Simulation summary

MACE-MPA-0 (machine-learned potential) run on Ta2MoN3 in #143 finished: G_VRH = 68.54 GPa, Young's modulus E in the Hill approximation = 188.2 GPa, elastic stiffness c11 = 373.7 GPa, elastic stiffness c12 = 272.1 GPa, elastic stiffness c13 = 167.3 GPa, elastic stiffness c33 = 306.5 GPa
PBE run on TaBiP2O10 in Pm, on the lattice of TaBiV2O10 finished: average nearest-neighbor distance ⟨dNN⟩ = 1.733 angstrom, average of the 2 shortest interatomic distances from the P site = 1.516 angstrom
LDA run on Al4TeSeS2 in #156 finished: cell volume per atom = 23.7 Å3/atom
PBE run on Na2TaNbO6 in #146, +1.5% biaxial strain in the (0001) plane, other dimensions held finished: calculated VBM–CBM gap = 4.19 eV
PET-OMat-S (machine-learned potential) run on PbAl2S4 in #66, -2% biaxial strain in the (001) plane finished: strain-induced change in total energy = 5.262 meV atom⁻¹, direction-averaged in-plane stress σip (positive for tension) = -1.827 GPa
rVV10 run on GeZnO2 in P21/m, on the lattice of SnZnO2 finished: calculated minimum direct band gap = 0.914 eV
PBEsol run on WPtSe4 in #10 (remark: doubtful: it includes the strain energy of another functional's geometry) finished: ΔEf = -0.17 eV per atom
PBEsol run on Ba2CoCuO6 in #164, -4.5% uniaxial strain along [0001] (remark: doubtful) finished: highest spin magnetic moment among all atomic sites = 0.600 Bohr magnetons, strain-induced change in total energy = 17.83 meV atom⁻¹, uniaxial stress (tension positive) = -11.53 GPa
PBE run on MnFeNi6 in Fm-3m finished: magnetization M = 1.21 μ_B/atom
PET-OMat-S+D3(BJ) (machine-learned potential) run on CdMnTe2 in #8 finished: ΔEf = -0.21 eV per atom
rev-vdW-DF2 run on BiAlSb2Te6 in R3m, +1.6% biaxial strain in the (0001) plane finished: electronic DOS in a window of about ±0.2 eV centered on the Fermi energy = 0.046 states/eV per atom, strain-induced change in total energy = 3.186 meV atom⁻¹, direction-averaged in-plane stress σip (positive for tension) = 0.985 GPa
PBEsol run on β-erbium dihydride in #225 (remark: doubtful: the run may have ended in a false, metastable or unconverged electronic or spin state) finished: magnetization M = 0.81 μ_B/atom
revPBE run on TiNbGe2Si2 in #5, -1.6% biaxial strain in the (100) plane finished: electronic DOS in a window of about ±0.2 eV centered on the Fermi energy = 0.281 states/eV per atom
PET-MAD-S 1.6 (machine-learned potential) run on SnGe2O6 in #15, +1% biaxial strain in the (001) plane finished: strain-induced change in total energy = 1.502 meV atom⁻¹, direction-averaged in-plane stress σip (positive for tension) = 1.751 GPa
PBEsol run on InGaAl2O6 in R3, -2.4% biaxial strain in the (0001) plane finished: unit-cell parameter a = 4.900 angstrom, lattice parameter c = 13.57 angstrom, density = 5.907 g/cm3, average nearest-neighbor distance ⟨dNN⟩ = 1.886 angstrom, minimum first-shell coordination distance d_min of Al = 1.850 angstrom, largest Al–ligand distance in the first coordination shell = 1.970 angstrom
r²SCAN run on Pb2FeNbO6 in #25, on the lattice of Ba2FeNbO6 finished: electronic DOS in a window of about ±0.2 eV centered on the Fermi energy = 0.083 states/eV per atom, spin polarization P close to the Fermi level = -47.47 %, highest spin magnetic moment among all atomic sites = 4.063 Bohr magnetons; vs expt.: unstrained PbFe0.5Nb0.5O3 (alloy, rhombohedral perovskite, R3): ordered moment = 0.8 μB (polycrystal, for Fe, 77 K, neutron diffraction)
LDA run on CuZnO2 in #115 finished: cell volume per atom = 11.0 Å3/atom
MACE-MPA-0 (machine-learned potential) run on tungsten diphosphide in #12, +1.5% shear strain between [010] and [001] finished: strain-induced change in total energy = 1.076 meV atom⁻¹, shear stress σs = 1.540 GPa
PBEsol run on PtNi3GeSi3 in #6, +2% uniaxial strain along [100] finished: calculated VBM–CBM gap = 0.00 eV
rVV10 run on WMo3Se4Te4 in #44, +0.75% biaxial strain in the (010) plane finished: orientationally averaged effective hole mass (harmonic average) = 1.290 m0, strain-induced change in total energy = 1.315 meV atom⁻¹, direction-averaged in-plane stress σip (positive for tension) = 1.160 GPa
PBE run on ordered MnSe0.5Te0.5 in #115, on the lattice of Zn2SeTe finished: magnetization M = 2.42 μ_B/atom
PBE+D3(BJ) run on Mg2PCl in #160 finished: cell volume per atom = 25.0 Å3/atom
PBEsol run on Pd2Ni2AuIn5 in #6, +2% biaxial strain in the (001) plane (remark: doubtful) finished: electronic DOS in a window of about ±0.2 eV centered on the Fermi energy = 0.417 states/eV per atom, strain-induced change in total energy = 6.700 meV atom⁻¹
r²SCAN run on TaMoCuAl5 in #123 finished: electronic DOS in a window of about ±0.2 eV centered on the Fermi energy = 0.386 states/eV per atom